Computed values

According to DFT (PBEsol), zinc-blende beryllium sulphide (F-43m) has a shear modulus (Hill average) of 66.27 GPa, a Young's modulus (Hill average) of 162.1 GPa, an elastic constant C11 of 160.7 GPa, an elastic constant C12 of 66.07 GPa and an elastic constant C44 of 83.05 GPa.

At the PET-MAD-S 1.6 (machine-learned potential) level, Nb₂MoCN₂ (P3m1) shows a bulk modulus of 271 GPa.

According to DFT (r2SCAN), PtCuAl3 (P3m1) (on the lattice of NiCuAl3) has a density of states within about 0.2 eV of the Fermi level of 0.180 states/eV per atom, a Drude plasma energy (mean over directions) of 5.600 eV, a Drude plasma energy (in the basal plane) of 5.867 eV, a Drude plasma energy (along c) of 5.023 eV, a resistivity times mean free path, ρλ (mean over directions) of 15.68 10⁻¹⁶ Ω m² and a resistivity times mean free path, ρλ (in the basal plane) of 14.42 10⁻¹⁶ Ω m².

At the PET-OMAD-S (machine-learned potential) level, HfRuPdSi₂ (I-4m2) shows a bulk modulus of 188 GPa.